Formula & Space group & System & Functional & Remark & Result \\
\hline
unmodified copper (110) & - & ordered monolayer of the thiol C12H26S (R-SH → RS* + ½ H2, R = dodecyl), coverage 3.72 molecules nm⁻², 1 per surface cell & rev-vdW-DF2 & this kind of calculation missed its lab check; without the metal adatoms that real thiolates bind & monolayer thickness d between the uppermost atoms of the uncoated substrate and of the molecules, neglecting H 11.5 Å \\
first transition state in the aqueous cleavage of the Si-O bond of Si(CH=CH2)(CH3)2-OSiH3 (a cluster model of a silylated oxide or low-k film) by HF & - & 3 further explicit waters, etchant at 1 mol/L, associative path; at this point: Si-F forms and 2 H transfers & B3LYP-D4/C-PCM & - & distance between the central Si and the leaving O 1.807 Å; absolute value of the imaginary frequency 302 cm^-1; Si···F distance for the bond being formed 2.039 Å; forming bond–leaving group bond angle 174 degrees \\
aqueous cleavage of the Ga-O bond of Ga(OH)2(H2O)-OZn(OH)(H2O)2 (a cluster model of an oxide of In, Ga, Zn or Sn, such as IGZO or ITO) by water & - & hydrolysis pathway, in pure water, 3 extra water molecules treated explicitly & LC-ωPBE-D3(BJ)/SMD//B3LYP-D4 & this method missed its lab check; the metal has fewer neighbors than in many solids, so may react far more easily than its film; the metal may hold too few waters; ωB97M-V's barriers on metals are below measured ones; forms with a further bridge, which can be much lower, were left out & ΔG‡ at 25 °C (maximum rise in G from the reactants or any prior minimum) 39.2 kJ/mol; log10(k$_{Eyring}$/s⁻¹) per bond at 25 °C in pure water 5.9 \\
β-Si$_{3}$N$_{4}$(0001) slab capped with 6.0 NH$_{2}$/nm² and 6.0 NH/nm² & - & etch step (*N)2(*NH)SiH + HCl(g) → (*N)2(*NH)SiCl + H2(g) (HCl replacing H), 1.50 nm² slab model & r2SCAN+rVV10 & a proton is already shared or passed in the adsorbed state & change in zero-point energy from the adsorbed reactant to the transition state -0.12 eV; vibrational zero-point correction to ΔE$_{ads}$ of the unreacted molecule 0.15 eV \\
amorphous In-Zn-O with In:Zn = 1:3 & - & O atom (bonded to 3 In; 2.65 Å from the defect) at an O vacancy holding two H (charge 0; as two H on metals; the missing O was bonded to 1 In and 3 Zn; nearest metals In at 2.0 Å, Zn at 2.1 Å, Zn at 2.1 Å, Zn at 2.3 Å and In at 3.3 Å) & DFT-r2SCAN & such values missed their lab check; a learned potential made the glass & C_Q(¹⁷O) 4.88 MHz; quadrupolar asymmetry 0.37 \\
OH-terminated amorphous InGaZnO$_{4}$ (6.9 OH nm⁻²) & - & band of the Al-O stretch of O bonded to Al and two Zn (one mode per cell) at the reacting site after the step O-AlCl2* + H2O → O-AlCl(OH)* + HCl (earlier: AlCl3 monomer binds at O-H and loses Cl as HCl), A$_{cell}$ = 1.2 nm² & rev-vdW-DF2 & such values missed their lab check in r2SCAN+rVV10; one small patch, and a learned potential made the glass; the product may have lower forms & harmonic wavenumber 801 cm^-1 \\
bare monoclinic HfO2(001) & - & surface Hf atom (bonded to 6 O; 0.9 Å below the adsorbate-free surface's top heavy atom) beside reacted AlMe2(OiPr) (split into C4H10AlO (on Hf and O) and CH3 (on Hf)), coverage 0.95 per nm² & HSE06 ΔSCF on r2SCAN+rVV10 geometries & its lab check passed, but had no case like this; the surface is metastable, as it has a lower form; its calibration, in a metal, may not carry over; other products may be lower; less sure for a transition metal in a compound & Hf 4f7/2 core ionization energy (relative to the vacuum level of the surface with no adsorbate, calibrated using one experimental peak) 22.21 eV \\
reaction Ti(N(CH3)2)2Cl2* → Ti(CH3NCH2)(N(CH3)2)Cl2* + H* on Si-terminated C54-TiSi2(111) precovered with 7.3 CH3 per nm² & - & lateral cell area: 1.36 nm² & rev-vdW-DF2 & this method missed its lab check on clean surfaces' barriers; the layer has a lower arrangement that the search missed; the surface itself rearranges; counts from the reactant's rearranged layer; may include a further rebuilding of the surface & apparent activation energy relative to the gas-phase reactant 1.11 eV \\
Ir(111) (clean surface) & - & surface Ir atom (bonded to 9 Ir, and to C and Al of the adsorbate; 0.2 Å above the adsorbate-free surface's top heavy atom) beside the adsorbed product of the step AlHMe2 → AlMe2* + H*, adsorbed at a surface density of 0.98 × 10¹⁴ per cm² & RPBE ΔSCF on r2SCAN+rVV10 geometries & its lab check passed, but had no case like this; the product may have lower forms & Ir 4f7/2 core-level binding energy relative to E$_{F}$ (calibrated against one experimental peak) 60.57 eV; Ir 4f7/2 binding energy shift relative to the substrate peak -0.24 eV \\
amorphous Ga-Zn-O with Ga:Zn = 2:1 & - & Zn atom (bonded to 5 O; to 3 O without the defect; 2.59 Å from the defect) at interstitial H (charge +1; as a hydroxyl; nearest metals Zn at 2.4 Å, Ga at 2.4 Å, Ga at 2.6 Å, Zn at 2.6 Å and Ga at 2.8 Å) & LAK on r2SCAN geometries & such values missed their lab check; a learned potential made the glass; includes a lasting rearrangement of the glass & ⁶⁷Zn C_Q 28.3 MHz \\
ζ-Nb$_{2}$O$_{5}$ & - & Pt-for-Nb substitution & DFT-HSE06 & spin-orbit coupling matters here, and is left out; less sure for a partly filled d or f shell; the host's gap is unsure & acceptor ionization energy (0/-) 1.49 eV; (0/-) acceptor level below the conduction band 2.59 eV \\
rutile TiO2 & P42/mnm & Rh on Ti's site, charge +1, spin 1, about Cs symmetry, nucleus: O with 3 Ti at 1.93 to 1.97 Å, 4.02 Å from the atom with the most spin, mean of 4 alike & PBEsol on HSE06 geometries & - & isotropic hyperfine parameter a for ¹⁷O -0.57 MHz; axial component of the ¹⁷O hyperfine tensor, (A∥ − A$_{iso}$)/2 -0.92 MHz; oxygen-17 quadrupole coupling constant (QCC) 1.03 MHz; spin density integrated over the atom's Voronoi cell 0.010 electrons \\